DFT results

Task: estimate the r2SCAN result for cubic CInTa3Zn2 (Fd-3m).
Answer: D_calc 12.62 g/cc, E_hull (compound itself excluded from the hull) 69 meV/atom, E_coh 5.56 eV atom⁻¹ and electronic density of states at the Fermi level N(EF) 0.32 per eV per atom

Task: estimate the r2SCAN+rVV10 result for YBiTe (P3m1).
Answer: D_calc 6.95 g/cc, E_hull (compound itself excluded from the hull) 84 meV/atom, E_coh 4.25 eV atom⁻¹ and electronic density of states at the Fermi level N(EF) 0.23 per eV per atom

Q: What does r2SCAN give for hexagonal N2ScTa (P63/mmc)?
A: The D_calc is 9.81 g/cc, the E_hull (compound itself excluded from the hull) is -76 meV/atom and the electronic density of states at the Fermi level N(EF) is 0.01 per eV per atom.

Task: estimate the r2SCAN result for monoclinic Br2O3Si2 (C2).
Answer: D_calc 2.87 g/cc, E_hull (compound itself excluded from the hull) 39 meV/atom and E_coh 5.16 eV atom⁻¹